Simulation summary

Compound, Case, Functional, Interatomic distance r(Ge-S) for the bond to the departing group [Å], Imaginary frequency magnitude [1/cm], Internuclear distance of the nascent Ge–F bond [Å], Entering group–reaction centre–leaving group angle [degrees]
first transition state in the aqueous cleavage of the Ge-S bond of Ge(OH)3-SGeH3 (a cluster model of sulfur-passivated germanium) by F⁻, "3 further explicit waters, etchant at 1 mol/L, associative path; at this point: Ge-F forms", B3LYP-D4/C-PCM, 2.222, 105, 2.475, 80